We ran RPBE against the same mixture relaxed again on Ti₂Rh₅Al (space group Pbam) (compare: mixture) and found that its RPBE energy relative to the mixture of competing phases is -31 meV/atom.